| compound | method | result |
|---|---|---|
| film of F-43m ZnS(100) on Cmc21 Ge2ON2(110) | r2SCAN+rVV10 with HSE06 band edges | valence-band edge of ZnS above that of Ge2ON2 1.13 eV; conduction-band edge of ZnS above that of Ge2ON2 0.0723 eV |
| film of P42/mnm MnF2(100) on F-43m SiGe(110) | r2SCAN+rVV10 with HSE06 band edges | valence-band edge of MnF2 above that of SiGe -2.80 eV; conduction-band edge of MnF2 above that of SiGe 1.01 eV |
| I4/mmm Bi2O2Se(103) on Cmce Bi2TeO6(111) | r2SCAN+rVV10 with HSE06 band edges | valence-band edge of Bi2O2Se above that of Bi2TeO6 1.64 eV; conduction-band edge of Bi2O2Se above that of Bi2TeO6 -0.375 eV |
| film of R-3c AlF3(01-12) on P2/c ScTaO4(010) | r2SCAN+rVV10 with HSE06 band edges | valence-band edge of AlF3 above that of ScTaO4 -2.92 eV; conduction-band edge of AlF3 above that of ScTaO4 2.04 eV |
| film of F-43m ZnS(111)B on P-3m1 ZrS2(0001), lattice match 2 | r2SCAN+rVV10 with HSE06 band edges | valence-band edge of ZnS above that of ZrS2 0.807 eV; conduction-band edge of ZnS above that of ZrS2 2.54 eV |
| film of P42/mnm ZnF2(100) on R-3 ZnPtF6(01-12), lattice match 2 | r2SCAN+rVV10 with HSE06 band edges | valence-band edge of ZnF2 above that of ZnPtF6 -1.14 eV; conduction-band edge of ZnF2 above that of ZnPtF6 0.749 eV |
| film of Fm-3m CaS(100) on I4/mmm Sr3Ti2O7(001) | r2SCAN+rVV10 with HSE06 band edges | valence-band edge of CaS above that of Sr3Ti2O7 1.49 eV; conduction-band edge of CaS above that of Sr3Ti2O7 1.43 eV |
| film of Fd-3m MgAl2O4(111) on Pbcm CaNb2O4(010) | r2SCAN+rVV10 with HSE06 band edges | valence-band edge of MgAl2O4 above that of CaNb2O4 -3.35 eV; conduction-band edge of MgAl2O4 above that of CaNb2O4 1.83 eV |
| film of Fm-3m NaCl(100) on I41/amd ScVO4(101) | r2SCAN+rVV10 with HSE06 band edges | valence-band edge of NaCl above that of ScVO4 -0.177 eV; conduction-band edge of NaCl above that of ScVO4 2.37 eV |
| film of Fm-3m SrSe(100) on P-3m1 SrMg2As2(10-11) | r2SCAN+rVV10 with HSE06 band edges | valence-band edge of SrSe above that of SrMg2As2 -1.09 eV; conduction-band edge of SrSe above that of SrMg2As2 -0.00480 eV |
| film of F-43m CuI(100) on Pbam PbZrO3(001) | r2SCAN+rVV10 with HSE06 band edges | valence-band edge of CuI above that of PbZrO3 1.05 eV; conduction-band edge of CuI above that of PbZrO3 0.0705 eV |
| film of Fm-3m CaS(100) on I-42d CdSiAs2(110) | r2SCAN+rVV10 with HSE06 band edges | valence-band edge of CaS above that of CdSiAs2 -1.76 eV; conduction-band edge of CaS above that of CdSiAs2 0.186 eV |
| film of P3121 AlPO4(0001) on R-3c IrF3(0001) | r2SCAN+rVV10 with HSE06 band edges | valence-band edge of AlPO4 above that of IrF3 -2.36 eV; conduction-band edge of AlPO4 above that of IrF3 2.25 eV |
| film of Fd-3m MgAl2O4(100) on Fm-3m ThO2(110), lattice match 2 | r2SCAN+rVV10 with HSE06 band edges | valence-band edge of MgAl2O4 above that of ThO2 -0.625 eV; conduction-band edge of MgAl2O4 above that of ThO2 0.614 eV |
| film of P-3m1 MgCl2(0001) on R-3 ScCl3(0001) | r2SCAN+rVV10 with HSE06 band edges | valence-band edge of MgCl2 above that of ScCl3 -0.0999 eV; conduction-band edge of MgCl2 above that of ScCl3 1.75 eV |
| film of R-3m Cs2O(0001) on F-43m BeSe(110) | r2SCAN+rVV10 with HSE06 band edges | valence-band edge of Cs2O above that of BeSe 2.48 eV; conduction-band edge of Cs2O above that of BeSe 1.42 eV |